DFT results

Compound, Symmetry, Case, Functional, Remark, Result
Nb-V-Au compound Nb2VAu2, "I4/mmm, no. 139", "point defect Mn_{V}, 1 out of 5", DFT (r2SCAN), -, lattice constant a 3.292 Å; lattice constant c 15.38 Å; mean distance from the doped site to its 14 nearest neighbours 2.929 Å; change in volume per atom -0.727 %
Sc-Ir-Bi compound Sc4IrBi2, "I4/mcm, no. 140", "(101) facet, 12.3-Å-thick slab", SOGGA, -, theoretical band gap 0.00 eV
Sc-Ag-Bi compound Sc6Ag5Bi, "Immm, no. 71", "point defect V_{Sc}^× (next to 7 Ag, 1 Bi and 6 Sc), 24-atom supercell, referenced to the pure elements", hybrid DFT (HSE06), doubtful: it includes the strain energy of another functional's geometry, formation energy 1.69 eV
Mo-Al compound Mo3Al8, "C2/m, no. 12", "(100) facet, 13.5-Å-thick slab", HSEsol, -, theoretical band gap 0.00 eV